We ran r2SCAN on r2SCAN+rVV10 geometries on a surface Ru atom (bonded to H and 9 Ru; 1.2 Å below the adsorbate-free surface's top heavy atom; one of 3 alike) beside intact adsorbed GaEt3 on O(2×2)/Ru(0001) surface with hcp-site O at 1/4 ML coverage (coverage 0.99 per nm²) (remark: at best metastable, as a reacted form is lower) and found that its Bader charge of Ru (ground state) is 0.02 e and its Bader charge of Ru (with the core hole, counting its charge) is -0.26 e.
When a surface Ru atom (bonded to 6 Al and 4 Ru, and to O and C of the adsorbate; 0.1 Å above the adsorbate-free surface's top heavy atom; one of 4 alike) beside intact adsorbed Cr(CO)6 on bare RuAl (110) substrate (coverage 1.00 per nm²) is calculated with r2SCAN on r2SCAN+rVV10 geometries (remark: at best metastable, as a reacted form is lower), the Bader charge of Ru (ground state) is -1.41 e and the Bader charge of Ru (with the core hole, counting its charge) is -1.30 e.
When a Ru atom (bonded to 7 C, and to Mo of the surface) of intact adsorbed tricarbonyl(2,3-dimethylbutadiene)ruthenium on clean Mo(110) (coverage 0.89 per nm²) is calculated with r2SCAN on r2SCAN+rVV10 geometries (remark: at best metastable, as a reacted form is lower), the Bader charge of Ru (ground state) is 0.60 e, the Bader charge of Ru (with the core hole, counting its charge) is 0.22 e and the adsorbate's gain of Bader electrons with the core hole (which overstates the charge transfer) is 0.93.
When vacancy-assisted Ru migration in WC (tungsten monocarbide) [P6̄m2, hexagonal] (on W's site, paired with a vacancy of W) is calculated with r2SCAN meta-GGA, the Bader charge of Ru (in the lowest state) is 0.58 e, the magnetic moment of Ru (in the lowest state) is 0.0 μB, the relaxation volume (in the lowest state) is -3.7 Å³ and the shortest Ru-C distance (in the lowest state) is 2.21 Å.
When vacancy-assisted Ru migration in Ti₂AlC (titanium aluminum carbide) [P6₃/mmc, hexagonal] (on Al's site, paired with a vacancy of Al) is calculated with r2SCAN meta-GGA, the Bader charge of Ru (in the lowest state) is -2.51 e, the magnetic moment of Ru (in the lowest state) is 0.0 μB, the relaxation volume (in the lowest state) is -4.6 Å³, the shortest Ru-Al distance (in the lowest state) is 2.57 Å and the shortest Ru-Ti distance (in the lowest state) is 2.70 Å.
We ran r2SCAN meta-GGA on Ta-site Ru in amorphous Ta₃₉Al₁₄N₄₇ (mean over sites) (remark: a learned potential made the glass) and found that its Bader charge of Ru is 0.16 e, its Bader volume of Ru is 16.8 Å³, its magnetic moment of Ru is 0.0 μB and its distance from Ru to its nearest atom is 2.07 Å.
When single Ru atom on free-standing graphene with a C monovacancy whose 3 edge atoms are substituted by N (where it lands) is calculated with r2SCAN+rVV10, the Bader charge of Ru is 0.90 e, the Hirshfeld moment of Ru is 0.00 μB, the net spin moment is 0 μB and the shortest Ru-N distance is 1.91 Å.
We ran r2SCAN meta-GGA on an extra Ru atom in amorphous Ga2O3 (charge +3, mean over cells) (remark: a learned potential made the glass; a saddle is unconfirmed) and found that its Bader charge of Ru (at the transition state of migration) is 1.36 e, its net spin moment (at the transition state of migration) is 1 μB, its distance from Ru to its nearest atom (at the transition state of migration) is 1.91 Å and its strain energy of the glass (at the transition state of migration) is 7.11 eV.